Formula & Symmetry & Method & Result & observed \\
\hline
O$_4$SnZn$_2$ & Pnma, no. 62 & hybrid DFT (HSE06) & calculated least direct gap 2.91 eV; density 5.04 g/cm³; energy above competing phases 167 meV/atom & O4SnZn2 (spinel, Fd-3m): density = 6.393 g/cm³ (X-ray density) \\
KHg(OCN)$_3$ & Pnma & hybrid DFT (HSE06) & calculated least direct gap 4.93 eV; calculated band gap with spin-orbit coupling 4.84 eV; density 3.15 g/cm³; energy above competing phases 215 meV/atom & - \\